Computed values

Formula & Symmetry & Case & Functional & Energy of defect formation with the Fermi level at the gap centre [eV] \\
\hline
rhombohedral LaSb$_{5}$O$_{12}$ & R$\bar{3}$m & $\mathrm{F_{O}}$, site 18h at 0.12 0.88 0.13, in the growth that favours it most & r2SCAN with HSE06 band edges & 0.66 \\